DFT results

crystal & theory & remark & result \\
\hline
cubic CoSi$_{2}$(110)/cubic Dy$_{2}$O$_{3}$(110) junction & r2SCAN+rVV10 & this method failed a lab check: work of separation & work of separation 1.61 J/m² \\
P43212 Y2Ge2O7(100) on F-43m BeS(111)B, fit 2 & r2SCAN+rVV10 & - & work of separation 1.42 J/m²; shortest distance across 1.50 Å; interface dipole -0.664 eV \\
half-Heusler ZrCoBi(110)/monoclinic As$_{2}$Se$_{3}$(010) junction & r2SCAN+rVV10 & - & work of separation 1.41 J/m²; shortest distance across 2.32 Å; interface dipole -0.661 eV \\
hexagonal WS$_{2}$(0001)/tetragonal SnO$_{2}$(100) junction, coincidence cell 2 & r2SCAN+rVV10 & - & work of separation 0.330 J/m²; shortest distance across 3.00 Å; interface dipole -0.757 eV \\
antifluorite Rh$_{2}$P(100)/cubic TiN(100) junction, coincidence cell 2 & r2SCAN+rVV10 & - & work of separation 3.10 J/m²; shortest distance across 2.09 Å; contact potential 1.67 eV \\
rhombohedral Ti$_{8}$C$_{5}$(01$\bar{1}$5)/tetragonal MoSi$_{2}$(101) junction & r2SCAN+rVV10 & - & work of separation 2.99 J/m²; shortest distance across 1.92 Å; contact potential -1.26 eV \\
Fm-3m SrSe(100) on Fm-3m PbSe(100), fit 2 & r2SCAN+rVV10 & - & work of separation 0.424 J/m²; shortest distance across 3.13 Å; interface dipole -0.477 eV \\
monoclinic TaAs$_{2}$(100)/monoclinic Ba$_{2}$Bi$_{2}$O$_{5}$(10$\bar{1}$) junction & r2SCAN+rVV10 & this method failed a lab check: work of separation & work of separation 1.21 J/m² \\
tetragonal AlGaAs$_{2}$(100) [zincblende (110)]/hexagonal LaSeF(10$\bar{1}$2) junction, coincidence cell 2 & r2SCAN+rVV10 & - & work of separation 0.753 J/m²; shortest distance across 1.74 Å; interface dipole 1.52 eV \\
cubic BaSe(100)/tetragonal CuInS$_{2}$(110) junction & r2SCAN+rVV10 & - & work of separation 0.524 J/m²; shortest distance across 2.48 Å; interface dipole -1.54 eV \\
phase III KNO$_{3}$(11$\bar{2}$0)/tetragonal MgF$_{2}$(110) junction & r2SCAN+rVV10 & - & work of separation 0.851 J/m²; shortest distance across 2.13 Å; interface dipole -1.80 eV \\
cubic LuS(100)/orthorhombic InVO$_{4}$(001) junction & r2SCAN+rVV10 & this method failed a lab check: work of separation & work of separation 2.41 J/m² \\
monoclinic Bi$_{2}$O$_{3}$(10$\bar{1}$)/chalcopyrite CaGeN$_{2}$(001) junction & r2SCAN+rVV10 & - & work of separation 1.67 J/m²; shortest distance across 1.83 Å; interface dipole -0.827 eV \\
Ia-3 Lu2O3(110) on Fm-3m ZrO2(110) & r2SCAN+rVV10 & - & work of separation 3.41 J/m²; shortest distance across 2.08 Å; interface dipole -0.594 eV \\
cubic CuI(111)A/rhombohedral Al$_{2}$O$_{3}$(0001) junction, coincidence cell 2 & r2SCAN+rVV10 & - & work of separation 0.557 J/m²; shortest distance across 2.05 Å; interface dipole 0.540 eV \\
monoclinic Mg$_{3}$P$_{2}$O$_{8}$(011)/monoclinic HfZrO$_{4}$(10$\bar{2}$) [ferroelectric hafnia (210)] junction & r2SCAN+rVV10 & - & work of separation 1.27 J/m²; shortest distance across 1.90 Å; interface dipole -0.255 eV \\